Computed values

Calculations on a slab model of the cubic ZrO2 (111) surface (Fm-3m, free-standing, 5 cation layers) (clean slab with symmetry constraints) with r²SCAN+rVV10 (remark: not checked against measurements; keeps its phase only while its symmetry is held) yield a bond length averaged over cation layer 1 as counted from each of the two surfaces of 2.198 Å, a bond length averaged over cation layer 2 as counted from each of the two surfaces of 2.194 Å and a bond length averaged over cation layer 3 as counted from each of the two surfaces of 2.201 Å.

Calculations on a vacuum-separated HfO2 (101) slab containing 12 cation planes and constructed from the non-centrosymmetric orthorhombic structure (space group Pca2_1) (polar along c, both faces bare) with r²SCAN+rVV10 (remark: not checked against measurements; it may have no barrier to the lower form; only metastable) yield an average bond length in cation layer 1 from the positive polar surface of 2.061 Å, an average bond length in cation layer 2 from the positive polar surface of 2.119 Å, an average bond length in cation layer 3 from the positive polar surface of 2.125 Å, an average bond length in cation layer 4 from the positive polar surface of 2.121 Å, an average bond length in cation layer 5 from the positive polar surface of 2.122 Å and an average bond length in cation layer 6 from the positive polar surface of 2.119 Å.